Within r2SCAN+rVV10, Cs2AgInCl6 double perovskite (space group Fm-3m) is found to have an energy above the convex hull of 0.0 meV per atom, an atomization energy per atom of 3.28 eV/atom and a volumetric mass density of 4.11 g/cm^3.
Within r²SCAN, NaYSiO₄ (sodium yttrium orthosilicate) (space group Pnma, orthorhombic) (at 600 K) is found to have a κL along a in a single 100 nm grain of 2.2 W m⁻¹ K⁻¹, a κL along b in a single 100 nm grain of 2.7 W m⁻¹ K⁻¹ and a κL along c in a single 100 nm grain of 2.4 W m⁻¹ K⁻¹.
K₆IBr₅ (space group C2/m, monoclinic) was studied in r2SCAN+rVV10, where its per-axis rms displacement of K atoms from equilibrium at 0 K equals 0.067 Å, its per-axis rms displacement of I atoms from equilibrium at 0 K equals 0.051 Å and its per-axis rms displacement of Br atoms from equilibrium at 0 K equals 0.057 Å.
LaYO₂(O₂) (space group Cm, monoclinic) (at 300 K) was studied in r²SCAN, where its third-order force as a percentage of the second-order force for classical thermal displacements equals 18, its percent of heat-carrying phonon scattering due to four-phonon processes equals 5 and its percent of lattice heat conduction due to interband phonon tunneling equals 2.
the zinc beryllium sulfide ZnBeS₂ (space group Pmc2₁, orthorhombic) was studied in r²SCAN (remark: without LO-TO splitting), where its highest-frequency Γ mode without LO–TO splitting equals 575 1/cm.
Holes in Zn₄OS₃ (space group P-43m, cubic) was studied in r2SCAN+SOC, where its (PF/τ)_max (300 K) equals 21 ×10¹⁰ W/(m K² s), its (PF/τ)_max (600 K) equals 66 ×10¹⁰ W/(m K² s) and its (PF/τ)_max (900 K) equals 110 ×10¹⁰ W/(m K² s).
Within r²SCAN, K₂Mg(CO₃)₂ (dipotassium magnesium dicarbonate) (space group R-3m, rhombohedral) (at 300 K) is found to have a frequency at which the normalised accumulated lattice thermal conductivity reaches 50% of 75 1/cm and a frequency at which the normalised accumulated lattice thermal conductivity reaches 90% of 209 1/cm.
Within HSE06+SOC, electrons in barium rhodium silicide BaRh₂Si₉ (space group C2/c, monoclinic) is found to have a (PF/τ)_max (300 K) of 5.6 ×10¹⁰ W/(m K² s), a (PF/τ)_max (600 K) of 14 ×10¹⁰ W/(m K² s) and a (PF/τ)_max (900 K) of 20 ×10¹⁰ W/(m K² s).
Within r2SCAN+SOC, electrons in Ir4Si5 (space group P21/m) (remark: The undoped crystal's own electrons and holes change the coefficient by 10 μV/K or more up to 10²¹ per cm³ at 300 K, up to 10²¹ at 600 K and up to 10²¹ at 900 K, and the second set's often at heavier doping and lower temperature too. Those values hang on the overlap, and on giving electrons and holes the same relaxation time. HSE06 gives these bands no gap) is found to have a (PF/τ)_max (300 K) of 0.044 ×10¹⁰ W/(m K² s), a (PF/τ)_max (600 K) of 0.19 ×10¹⁰ W/(m K² s) and a (PF/τ)_max (900 K) of 0.38 ×10¹⁰ W/(m K² s).
Within r2SCAN and r2SCAN+rVV10, Ba2CaAs2 (space group P21/c) is found to have a high-frequency relative permittivity of 7.15, an ionic part of the relative permittivity of 9.29, a refractive index n of 2.67, a linear birefringence of 0.056, a below-gap reflectance of 0.208 and an electronic part of the polarisability (αel) of 28.2 Å³ per formula unit.
Within r²SCAN, NaBa4B3N6 (space group Im-3m) is found to have a mean force-constant self-term for Na of 44 N/m, a mean force-constant self-term for Ba of 80 N/m, a mean force-constant self-term for B of 549 N/m and a mean force-constant self-term for N of 311 N/m.
Ba₄OCl₆ (barium oxide chloride) (space group P6₃mc, hexagonal) was studied in r²SCAN (remark: signs depend on the cell's orientation), where its d33 coefficient for second-harmonic generation equals 0.54 pm/V and its d31 coefficient for second-harmonic generation equals -0.10 pm/V.